InP(110) (clean surface), In atom (in C2H6In; bonded to 2 C, and to P and In of the surface) of reacted InMe3 (split into C2H6In (on In and P) and CH3 (on P)), adsorbed at an areal density of 0.68/nm²
functional: r²SCAN+rVV10
remark: other products may be lower
shortest In–C bond: 2.17 Å
distance from In to its farthest bonded C neighbor: 2.23 Å
adsorbate–surface In–P bond length: 2.78 Å
length of the In–In bond to the surface: 2.87 Å
z coordinate relative to the highest non-hydrogen atom of the slab without adsorbate: 1.6 Å